1. Br6 Cs2 K1 Y1 (P2$_{1}$/c, No. 14): r²SCAN+rVV10 valence-band hole effective mass at an angle of 4° to the reciprocal axis c* 8.6 m_0, hole mass along the b-axis 12 m_0, valence-band hole effective mass at an angle of 4° to a 15 m_0
2. Al2 Fe1 Hf3 Zr3 (P$\bar{6}$2m, No. 189): DFT (r2SCAN) Hf 5d PDOS at E$_{F}$ (states/eV/Hf atom) 0.90, Zr 4d PDOS at E$_{F}$ (states/eV/Zr atom) 1.16, Fe 3d PDOS at E$_{F}$ (states/eV/Fe atom) 0.70, Al 3p PDOS at E$_{F}$ (states/eV/Al atom) 0.34
3. LiPdPt6 (Fm-3m): DFT (r2SCAN) E$_{f}$ -0.27 eV/atom
4. Ca5In2 (Ibam): DFT (r2SCAN) Ca–In nearest-neighbor distance 3.23 angstrom
5. C$_{6}$H$_{8}$N$_{10}$S$_{2}$Zn (P$\bar{1}$, No. 2): r²SCAN+rVV10 Pugh ratio (K/G) 3.93, P-wave velocity V$_{P}$ 3.23 km/s, shear sound velocity 1.41 km/s, mean sound velocity v$_{m}$ 1.59 km/s, θ$_{Debye}$ 210 K, lower limit of lattice thermal conductivity 0.66 W m-1 K-1
6. Bi3 Br2 Li1 O4 (Amm2, No. 38): DFT (r2SCAN) V/N 19.2 A^3/atom
7. In3 Mg8 Sn2 (Cmmm, No. 65): DFT (r2SCAN) imaginary part of the dielectric constant due to interband transitions at 3 eV 17, imaginary part of the dielectric constant due to interband transitions at 5 eV 2.4
8. Ni4 Pt5 (I4/mmm, No. 139): DFT (r2SCAN) incompressibility 230 GPa
9. Al2 Sn1 Y2 (Cmmm, No. 65): DFT (r2SCAN) volume-normalized absorption cross section of a small nanosphere in water (400–700 nm) 12 μm²/μm³, volume-normalized absorption cross section of a small nanosphere in water (700–1350 nm) 4.0 μm²/μm³
10. Np1 O6 V2 (C2/m, No. 12): hybrid DFT (HSE06) largest unsigned sphere-projected magnetic moment among neptunium sites 2.64 Bohr magnetons, largest unsigned sphere-projected magnetic moment among vanadium sites 0.81 Bohr magnetons
11. WSb2O6 (P21): DFT (r2SCAN) stiffness coefficient c$_{44}$ 32.3 GPa, stiffness coefficient c$_{55}$ 34.0 GPa, stiffness coefficient c$_{66}$ 31.3 GPa, stiffness coefficient c$_{15}$ -1.5 GPa, stiffness coefficient c$_{25}$ 6.6 GPa, stiffness coefficient c$_{35}$ -5.8 GPa
12. Ag4 Au4 Mg1 (I4/mmm, No. 139): DFT (r2SCAN) N(E$_{F}$) 0.28 per eV per atom